We ran r2SCAN meta-GGA on Sc$_{4}$Mg$_{3}$Au (space group P4/mmm) and found that its volume dependence of the magnetic moment, ∂ln m/∂ln V is 2.73 and its K is 60.4 GPa.

When MgFeRh$_{4}$Al$_{2}$ (space group P4/mmm) is calculated with r2SCAN meta-GGA, the volume dependence of the magnetic moment, ∂ln m/∂ln V is 0.35 and the K is 193 GPa.

When Ti$_{3}$ZnIn (space group C2/m) is calculated with r2SCAN meta-GGA, the volume dependence of the magnetic moment, ∂ln m/∂ln V is 4.17 and the K is 102 GPa.

When GdB$_{12}$H$_{12}$ (space group Cc) is calculated with r2SCAN meta-GGA, the volume dependence of the magnetic moment, ∂ln m/∂ln V is 0.19 and the K is 23.8 GPa.

When CaCo6P4 (space group P-6m2) is calculated with r2SCAN meta-GGA, the volume dependence of the magnetic moment, ∂ln m/∂ln V is 4.24 and the K is 189 GPa.

When EuPtSn (space group Pnma) is calculated with r2SCAN meta-GGA, the volume dependence of the magnetic moment, ∂ln m/∂ln V is 0.04 and the K is 87.4 GPa.

We ran r2SCAN meta-GGA on Sr$_{5}$Ga$_{3}$ (space group I4/mcm) and found that its volume dependence of the magnetic moment, ∂ln m/∂ln V is 0.19 and its K is 25.5 GPa.

We ran r2SCAN meta-GGA on L21 Ru$_{2}$FeSi and found that its volume dependence of the magnetic moment, ∂ln m/∂ln V is 0.31 and its K is 269 GPa.